| Compound | System | Method | Remark | Result |
|---|---|---|---|---|
| decomposition of surface-bound C2H2 to 2 surface-bound CH fragments on the Mo(111) facet | - | harmonic transition-state theory on RPBE//rev-vdW-DF2 | the saddle has no imaginary mode on a rigid slab | log10 of the forward rate constant in s⁻¹ at 200 °C 4.6; log10 of the forward rate constant in s⁻¹ at 300 °C 6.2; log10 of the forward rate constant in s⁻¹ at 400 °C 7.3; log10 kb (s⁻¹ per site, unit coverages) at 300 °C 6.1; log10 of the reaction probability per incident gas molecule at 300 °C 0.0 |
| reaction Rh(cod)(Cp)* → Rh(cyclo[CH2CH2CHCHCH2CHCHCH])(Cp)* + H* on Rh(111) precovered with 7.6 O per nm² | 1.57 nm² cell, cod: 1,5-cyclooctadiene | harmonic transition-state theory on rev-vdW-DF2 | this method missed its lab check on clean surfaces' barriers; the layer rearranges into a higher form than its reference, and a lower one may exist; the search may have missed a lower arrangement of the layer; may be too fast, as any rise to the separated fragments isn't counted | log10 of the forward rate constant in s⁻¹ at 200 °C 6.9; log10 of the forward rate constant in s⁻¹ at 300 °C 8.1; log10 of the forward rate constant in s⁻¹ at 400 °C 8.9 |
| reaction Ti(CH3CH(CH3)O)4* → Ti(CH3CH(CH3)O)3* + CH3CH(CH3)O* on N/Ti-terminated TiN(100) | - | harmonic transition-state theory on optB88-vdW//rev-vdW-DF2 | the same calculation in rev-vdW-DF2 missed its lab check on barriers | log10 of the forward rate constant in s⁻¹ at 200 °C -3.1; log10 of the forward rate constant in s⁻¹ at 300 °C -0.1; log10 of the forward rate constant in s⁻¹ at 400 °C 1.9; log10 kb (s⁻¹ per site, unit coverages) at 300 °C 8.7; log10 of the reaction probability per incident gas molecule at 300 °C 0.0 |
| reaction HMe-amd* → Me-amd* + H* on Co/Si-terminated CoSi(100) | HMe-amd: N,N'-dimethylacetamidine, Me-amd: N,N'-dimethylacetamidinate | harmonic transition-state theory on optB88-vdW//rev-vdW-DF2 | the same calculation in rev-vdW-DF2 missed its lab check on barriers | log10 of the forward rate constant in s⁻¹ at 200 °C 8.4; log10 of the forward rate constant in s⁻¹ at 300 °C 9.4; log10 of the forward rate constant in s⁻¹ at 400 °C 10.1; log10 kb (s⁻¹ per site, unit coverages) at 300 °C 3.3; log10 of the reaction probability per incident gas molecule at 300 °C 0.0 |
| AlFI2* → AlI2* + F* on Al/Co-terminated CoAl(110) | - | harmonic transition-state theory on RPBE//rev-vdW-DF2 | an adsorbate has partly split; the barrier may be too low, as DFT didn't follow the whole path | log10 of the forward rate constant in s⁻¹ at 200 °C -6.7; log10 of the forward rate constant in s⁻¹ at 300 °C -3.2; log10 of the forward rate constant in s⁻¹ at 400 °C -0.7 |
| CH3CH(CH3)OH* dissociation to CH3CH(CH2)OH* + H* at the (111) surface of iridium | - | harmonic transition-state theory on optB88-vdW//rev-vdW-DF2 | the same calculation in rev-vdW-DF2 missed its lab check on barriers | log10 of the forward rate constant in s⁻¹ at 200 °C 4.9; log10 of the forward rate constant in s⁻¹ at 300 °C 6.1; log10 of the forward rate constant in s⁻¹ at 400 °C 7.0; log10 kb (s⁻¹ per site, unit coverages) at 300 °C 5.1; log10 of the reaction probability per incident gas molecule at 300 °C -3.0 |
| reaction Ru(PhEt)(chd)* + O* → Ru(cyclo[C(CHCH3)CHCHCHCHCH])(chd)* + OH* on Ru(0001) | PhEt: ethylbenzene, chd: 1,3-cyclohexadiene | harmonic transition-state theory on r2SCAN+rVV10//rev-vdW-DF2 | the same calculation in rev-vdW-DF2 missed its lab check on barriers | log10 of the forward rate constant in s⁻¹ at 200 °C, per site at unit coverages -1.5; log10 of the forward rate constant in s⁻¹ at 300 °C, per site at unit coverages 1.1; log10 of the forward rate constant in s⁻¹ at 400 °C, per site at unit coverages 2.9; log10 kb (s⁻¹ per site, unit coverages) at 300 °C -18.0 |
| elementary step CH3CH2CH2CH3* → CH3CH2CH2CH2* + H* on Si-terminated MoSi2(10-11) (hexagonal phase) | - | harmonic transition-state theory on rev-vdW-DF2 | this method missed its lab check on barriers | log10 of the forward rate constant in s⁻¹ at 200 °C -3.1; log10 of the forward rate constant in s⁻¹ at 300 °C -0.5; log10 of the forward rate constant in s⁻¹ at 400 °C 1.3; log10 kb (s⁻¹ per site, unit coverages) at 300 °C -2.1; log10 of the reaction probability per incident gas molecule at 300 °C -12.5 |
| the reaction Mo((CH3)3CNH)(NH2)* → Mo((CH3)3CN)(NH2)* + H* on Mo/N-terminated β-Mo2N(001) | - | harmonic transition-state theory on optB88-vdW//rev-vdW-DF2 | the same calculation in rev-vdW-DF2 missed its lab check on barriers; the program warned about an electronic state; the barrier may be too low, as DFT didn't follow the whole path | log10 of the forward rate constant in s⁻¹ at 200 °C 4.2; log10 of the forward rate constant in s⁻¹ at 300 °C 5.9; log10 of the forward rate constant in s⁻¹ at 400 °C 7.0; log10 kb (s⁻¹ per site, unit coverages) at 300 °C 0.2 |
| surface reaction C2H5_ads → CH3_ads + CH2_ads on C54 TiSi2(111), Si termination | - | harmonic transition-state theory on rev-vdW-DF2 | this method missed its lab check on barriers | log10 of the forward rate constant in s⁻¹ at 200 °C -6.1; log10 of the forward rate constant in s⁻¹ at 300 °C -2.7; log10 of the forward rate constant in s⁻¹ at 400 °C -0.3; log10 kb (s⁻¹ per site, unit coverages) at 300 °C -0.7 |
| the reaction CH3C(C)O* → CH3CC* + O* on Cu(111) | - | harmonic transition-state theory on optB88-vdW//rev-vdW-DF2 | the same calculation in rev-vdW-DF2 missed its lab check on barriers | log10 of the forward rate constant in s⁻¹ at 200 °C 1.0; log10 of the forward rate constant in s⁻¹ at 300 °C 3.0; log10 of the forward rate constant in s⁻¹ at 400 °C 4.5; log10 kb (s⁻¹ per site, unit coverages) at 300 °C 4.4 |
| the reaction Al(dmap)I* → AlI* + dmap* on Al/Ni-terminated NiAl(110) | dmap: 1-dimethylamino-2-propoxide | harmonic transition-state theory on rev-vdW-DF2 | this method missed its lab check on barriers | log10 of the forward rate constant in s⁻¹ at 200 °C -3.9; log10 of the forward rate constant in s⁻¹ at 300 °C -0.9; log10 of the forward rate constant in s⁻¹ at 400 °C 1.2; log10 kb (s⁻¹ per site, unit coverages) at 300 °C 7.4 |
| reaction CH3I* → CH3* + I* on Ru/Si-terminated CsCl-type RuSi(110) | - | harmonic transition-state theory on rev-vdW-DF2 | this method missed its lab check on barriers | log10 of the forward rate constant in s⁻¹ at 200 °C 3.7; log10 of the forward rate constant in s⁻¹ at 300 °C 5.3; log10 of the forward rate constant in s⁻¹ at 400 °C 6.3; log10 kb (s⁻¹ per site, unit coverages) at 300 °C -2.1; log10 of the reaction probability per incident gas molecule at 300 °C -3.2 |
| surface reaction Ta(CH3)3Cl2(ads) + AlH2(ads) → Ta(CH3)3Cl(ads) + AlH2Cl(ads) on Al-terminated Al3Ta(110) | - | harmonic transition-state theory on RPBE//rev-vdW-DF2 | an adsorbed state has a lower form, perhaps behind a barrier; the path may rise further; only an estimate, as no saddle converged | log10 of the forward rate constant in s⁻¹ at 200 °C, per site at unit coverages 6.7; log10 of the forward rate constant in s⁻¹ at 300 °C, per site at unit coverages 7.4; log10 of the forward rate constant in s⁻¹ at 400 °C, per site at unit coverages 7.9 |
| the reaction Al(CH3CH(CH2)CH3)2* + ScI3* → Al(CH3CH(CH2)CH3)2I* + ScI2* on Al/Sc-terminated Al3Sc(111) | - | harmonic transition-state theory on r2SCAN+rVV10//rev-vdW-DF2 | the same calculation in rev-vdW-DF2 missed its lab check on barriers; close to its periodic image, so may depend on the cell's size | log10 of the forward rate constant in s⁻¹ at 200 °C, per site at unit coverages -2.9; log10 of the forward rate constant in s⁻¹ at 300 °C, per site at unit coverages -0.2; log10 of the forward rate constant in s⁻¹ at 400 °C, per site at unit coverages 1.7 |
| dissociation of adsorbed Al(CH3)I2 into adsorbed Al(CH3)I and an adsorbed I atom on Al-terminated γ-TiAl(110) | - | harmonic transition-state theory on rev-vdW-DF2 | this method missed its lab check on barriers | log10 of the forward rate constant in s⁻¹ at 200 °C 12.1; log10 of the forward rate constant in s⁻¹ at 300 °C 12.1; log10 of the forward rate constant in s⁻¹ at 400 °C 12.1; log10 kb (s⁻¹ per site, unit coverages) at 300 °C 11.9; log10 of the reaction probability per incident gas molecule at 300 °C 0.0 |
| the reaction CH2C(C)CH2* → CH2CC* + CH2* on Al-terminated θ-CuAl2(001) | - | harmonic transition-state theory on optB88-vdW//rev-vdW-DF2 | the same calculation in rev-vdW-DF2 missed its lab check on barriers; the surface itself rearranges | log10 of the forward rate constant in s⁻¹ at 200 °C -3.2; log10 of the forward rate constant in s⁻¹ at 300 °C -0.2; log10 of the forward rate constant in s⁻¹ at 400 °C 1.8; log10 kb (s⁻¹ per site, unit coverages) at 300 °C -0.8 |